Computed values

formula & space group & system & theory & remark & calculated VBM–CBM gap [eV] & experimental value \\
\hline
Mn2NiSn & F-43m & - & GGA-PBEsol & not the ground state & 0.0 & - \\
GdFe2 & Fd-3m & - & HSEsol & not the ground state & 0.0 & - \\
hexagonal AsAuCa & P-6m2 & under uniaxial strain of +1.5% in the [1-100] direction & MN12-SX & - & 0.0 & - \\
CeAg2Ga & Fm-3m & - & HSE & - & 0.0 & - \\
NiAuIn2 & P-3m1 & - & HSE & - & 0.0 & - \\
tetragonal Ba2BrInO3 & P4/nmm & - & HSE & - & 3.3 & - \\
orthorhombic Na2O4Pd3 & Immm & - & HISS & - & 3.0 & - \\
Sn3Be3Se4Te2 & P3m1 & - & HSE & - & 0.4 & - \\
monoclinic GeMoPt & P21/m & - & GGA-PBEsol & - & 0.0 & - \\
Ga3NP2 & C222 & - & r2SCAN+SOC & - & 0.5 & - \\
In2Al2AsBi3 & P3m1 & on the lattice of In2Al2AsSb3 & PBEsol+SOC & - & 0.0 & - \\
rhombohedral AlGa3N4 & R-3m & - & LDA & - & 1.1 & Al0.25Ga0.75N (alloy, amorphous): optical gap = 4.1 eV (film, from transmission cutoff near 300 nm, UV-visible transmission) \\
tetragonal Br2Cl4K2Mn & I4/mmm & - & AM05+U+SOC & doubtful: the gap is so narrow that the bands may be crossed or inverted & 0.1 & - \\
rhombohedral KSbSe2 & R-3m & - & HSE & - & 1.2 & - \\
TiVC2 & P4/mmm & - & GGA-PBEsol & - & 0.0 & - \\
tetragonal Cd2SSe & I41/amd & (001) in-plane biaxial strain of +0.75% & HSE & - & 0.6 & - \\